First-principles data

[DFT (r2SCAN)] cubic BaPbZr2O6 [Fm-3m] (remark: doubtful): hole mass (harmonic mean over directions) = 1.530 m_e
[DFT-PBEsol] BiSbS3, sheet: theoretical band gap = 0.77 eV
[rSCAN] tetragonal Pb2ZrTiO6 [P4/mmm] (remark: doubtful: it includes the strain energy of another functional's geometry): formation energy = -2.65 eV/atom
[PW91] trigonal Sn3Si5 [P3m1] (remark: doubtful: it includes the strain energy of another functional's geometry): formation energy = 0.17 eV/atom
[r2SCAN+rVV10] Ga2NP [P3m1], +3% biaxial strain in the (0001) plane: density of states at the Fermi level = 0.061 states/eV per atom
[DFT (LDA)] MgZnGeSb2 [P-6m2], at 1.5 GPa: density of states within about 0.2 eV of the Fermi level = 0.372 states/eV per atom
[MACE-MPA-0 (machine-learned potential)] MoFeNi2 [Pmmm]: volume = 12.3 Å³/atom
[DFT-PBEsol] monoclinic Al5PAs4 [Cm]: formation energy = -0.46 eV/atom